formula & symmetry & case & functional & remark & result \\
\hline
rhombohedral RbYS$_2$ & R$\bar{3}$m & - & r2SCAN and r2SCAN+rVV10 & - & total (electronic + ionic) dielectric constant 10.6 \\
CoAl2Cr3S8 & R3m & at 300 K & r2SCAN & - & median phonon MFP for thermal transport 140 nm; median group velocity of heat-carrying phonons 3.6 km s⁻¹; median relaxation time τ of the heat carriers 28 ps \\
tetragonal ordered Cd$_{0.5}$Zn$_{0.5}$O & P$\bar{4}$m2 & holes & r2SCAN+SOC & The undoped crystal's own electrons and holes change the coefficient by 10 μV/K or more up to 10¹⁹ per cm³ at 600 K and up to 10²⁰ at 900 K, and the second set's often at heavier doping and lower temperature too. Those values, of which some even have their sign reversed, hang on the gap, and on giving electrons and holes the same relaxation time. r2SCAN usually makes a gap too narrow. HSE06 gives these bands a gap of 1.44 eV & Seebeck coefficient (1e+18 cm⁻³ doping, 300 K) 613 uV/K; Seebeck coefficient (1e+19 cm⁻³ doping, 300 K) 418 uV/K; Seebeck coefficient (1e+20 cm⁻³ doping, 300 K) 231 uV/K; Seebeck coefficient (1e+21 cm⁻³ doping, 300 K) 95 uV/K \\
Ca4AgO5 & I4/m & - & r2SCAN & has imaginary modes & frequency of the most unstable phonon mode -237 cm^-1 \\